First-principles data

r2SCAN meta-GGA gives LiSn₂As₃ (space group Cmc2₁, orthorhombic) a magnetic moment of 0.00 μB/atom.
HSE06 hybrid DFT predicts that ThZr(CN₂)N₂ (space group P3̄m1, trigonal) has a calculated energy gap of 2.99 eV.
HSE06 hybrid DFT predicts that NaTe (space group P63/mmc) has a calculated energy gap of 0.00 eV.
r2SCAN meta-GGA predicts that C11b WSi₂ has a theoretical density of 9.90 g/cm^3, an atomization energy per atom of 6.08 eV atom⁻¹ and a DOS at EF of 0.06 per eV per atom. Measurements on it find a density of 9870 kg/m³, or 9.87 g/cm³ (C11b).
DFT (PBEsol) gives CaMoB4 (space group P6/mmm) a magnetic moment of 0.00 μB/atom.
a learned potential, at 300 K with vibrations, on a structure that the potential relaxed and DFT didn't predicts that Tb₂Rh₃In (space group R3̄m, rhombohedral) has a finite-temperature volume V at 300 K (MLIP, vibrations included) of 18.98 Å³/atom.
DD-r2SCANH with spin-orbit coupling predicts that RbWOCl₅ (space group P1, triclinic) has a calculated energy gap of 3.56 eV.
an independent-particle absorption spectrum (r2SCAN, shifted to HSE06's gap) predicts that BaSn2Te2S (space group Imm2) (gap: HSE06, wavelength: 589, thickness: 500) has a calculated absorption onset relative to the band gap of 0.04 eV, a real part of the complex refractive index at 589 nm of 4.06 and a birefringence at 589 nm of 0.293.